| compound | symmetry | system | method | remark | result |
|---|---|---|---|---|---|
| ZrAu3 | Pmmn | with the a axis shorter than b | PBEsol | not checked against measurements | SF, summed over both spins 22.0 Å⁻²; mean Fermi velocity vF 5.43 ×10⁵ m/s; DOS at EF 0.484 states/(eV atom) |
| gaseous MnH(CO)4 | - | name: tetracarbonylhydridomanganese | PBE0-D3(BJ)//ωB97X-D3(BJ) | not checked against measurements | IP_vert 8.72 eV; EA (vertical) 1.93 eV; EA (adiabatic) 2.30 eV; VDE of the anion 2.57 eV |
| an isolated pair of neutral Cd and Os atoms | - | lowest electronic state found, the interaction energy over the bare nuclei's repulsion | scalar-relativistic r2SCAN | not checked against measurements; lacks spin-orbit coupling, which matters here | φ(r = 1.1 Å) 0.00366; φ(r = 1.2 Å) 0.00259; φ(r = 1.3 Å) 0.00184; φ(r = 1.4 Å) 0.00131; φ(r = 1.5 Å) 0.000932; φ(r = 1.6 Å) 0.000652 |
| interstitial H near the interface of SiO2 on Si0.75Ge0.25(001) strained to Si | - | 6.8 Å into the Si0.75Ge0.25 from interface 2, bonded to 1 Ge + 1 Si at charge +1, bonded to 1 Si at charge -1, Fermi level at the VBM of Si0.75Ge0.25, against H2 molecules | HSE06 | one site in one model; not checked against measurements | ΔEf, charge state +1 1.11 eV; ΔEf, charge state 0 1.77 eV |
| the gas-phase dissociative ionization e⁻ + SnH3(OMe) → SnH2(OMe)⁺ + H + 2 e⁻ | - | - | B2GP-PLYP-D3(BJ)//ωB97X-D3(BJ) | not checked against measurements | thermochemical threshold at 0 K 10.31 eV |
| wurtzite Al0.75Sc0.25N with Ga on 8.33% of the cation sites | - | (0001) film at +1% biaxial strain, one quasi-random Al32Sc12Ga4N48 cell, uniform polarization reversal through the layered hexagonal structure | LDA | the same calculation in r2SCAN+rVV10 missed its lab check; real films switch at far lower fields | homogeneous-switching coercive field from the path's steepest slope, forward 20.9 MV/cm; backward-switching intrinsic Ec, from the steepest gradient of the energy–polarization path 20.3 MV/cm |
| H-terminated Si0.5Ge0.5(100)-(2×1) (one H per dimer atom) after addition of 4.9 HCl per nm² | - | recoil ejection of SiCl3 from the surface, 3.918 eV center-of-mass recoil of SiCl3 along the outward normal, with its Si atom 1.18 Å below the highest atom and 1 Si-Ge bond to the substrate, cell area 1.22 nm², T = 0 K, one trajectory | r2SCAN molecular dynamics | - | height gain of the SiCl3 after 22.79 fs 0.52 Å; height gain of the SiCl3 after 46.99 fs 1.01 Å; height gain of the SiCl3 after 77.79 fs 1.50 Å; height gain of the SiCl3 after 121.79 fs 2.01 Å; height gain of the SiCl3 after 200.99 fs 2.51 Å |
| SiCl2 adsorbed on Mo(110) with an Si precoverage of 14.3 nm⁻² | - | supercell area of 1.12 nm² | rev-vdW-DF2 | this method missed its lab check on clean surfaces; the surface itself rearranges; the layer rearranges into a higher form than its reference, and a lower one may exist | Ead (negative = bound) -1.87 eV; E_ads − E_ads(clean surface), positive if weaker 1.20 eV |
| one Na atom on free-standing graphene with a Stone-Wales defect | - | where it lands, in a periodic sheet of 72 atoms | r2SCAN+rVV10 | - | work function of the atom-bearing side 3.12 eV |
| amorphous HfO2 network | - | reaction Hf-O + HBr → Hf-Br + H-O of one molecule with one Hf-O bond, one bond selected for low ETS, r = 1.92 Å, CN(attacked Hf) = 7 O, CN(leaving O) = 2 Hf, θ(Hf–O–Hf) = 113° | rev-vdW-DF2 on r2SCAN+rVV10 geometries | the same calculation in r2SCAN+rVV10 missed its lab check on reaction energies; a learned potential made the glass; other bonds change too; the search is unsure in glasses with a metal; the molecule falls apart with no barrier; the attacked bond doesn't fully break | overall reaction energy from the free gas molecule and guest-free glass to the product (negative if downhill) 0.02 eV |
| a-InGaZnO (In:Ga:Zn = 4:2:3) | - | H that isn't a hydroxyl's at interstitial H (charge 0; with a neutral H atom or a hole on O) | HSE06 on r2SCAN geometries | a learned potential made the glass; such forms are almost never the stable ones; most sites ionize in HSE06 | average isotropic ¹H HFCC for 4 sites 905 MHz; ¹H isotropic hyperfine coupling a_iso (lowest of 4 sites) 691 MHz; highest ¹H isotropic hyperfine coupling A_iso among 4 sites 1035 MHz; 1σ(A_iso) for ¹H over 4 sites 149 MHz |
| h-BN-like Al0.67Sc0.33N with 16.7% Lu substitution on the cation sublattice, layers constrained to be planar | - | fully relaxed, single Al24Sc16Lu8N48 SQS | PBEsol | not checked against measurements | relative energy with respect to the wurtzite phase 36.6 meV per formula unit |
| one H2 molecule on free-standing monolayer 1H-MoS2 with one Mo vacancy | - | dissociated and chemisorbed | r2SCAN+rVV10 | one such state, which may not be the lowest | theoretical Γ–Γ electronic gap with 80 membrane atoms per supercell 0.52 eV |
| fcc aluminum | - | In–vacancy pair (V(Al)–In(Al)), ground-state configuration along the migration path | PBEsol | this method missed its lab check | lowest eigenvalue of the elastic dipole tensor (positive for lattice expansion) 0.7 eV; intermediate eigenvalue of the elastic dipole tensor (positive for lattice expansion) 2.5 eV; largest principal value of the elastic dipole tensor (positive for lattice expansion) 2.6 eV |
| the gas-phase ligand exchange Pt(MeCp)(CH3)3 + AlCl3 → Pt(CH3)3Cl + Al(MeCp)Cl2 | - | - | ωB97M-V//ωB97X-D3(BJ) | not checked against measurements | ΔHTS (298 K, singlet, step 1 of 2, vs. separated reactants) -23.7 kJ mol⁻¹ |
| amorphous ternary oxide containing indium and zinc in a mole ratio of 1 to 5 | - | H atom (neighbours Zn at 1.81 Å (which has 4 O), In at 2.05 Å (5 O); nearest O at 2.29 and 2.46 Å) with the most spin in its sphere at interstitial H (charge 0; as H on metal; nearest metals Zn at 1.8 Å, In at 2.0 Å, Zn at 2.8 Å, Zn at 2.9 Å and Zn at 3.0 Å) | HSE06 on r2SCAN geometries | a learned potential made the glass; the structure isn't a minimum in HSE06; this form is never the stable one in HSE06 | spin-up minus spin-down s-electron count in the atomic PAW sphere 0.250 electrons |